AlInGaAsP2 in C2221 by SCAN (remark: doubtful: it includes the strain energy of another functional's geometry) → mixing enthalpy with respect to I-4m2 In2GaAsP2 and I-4m2 Al2GaAsP2 -0.844 meV per atom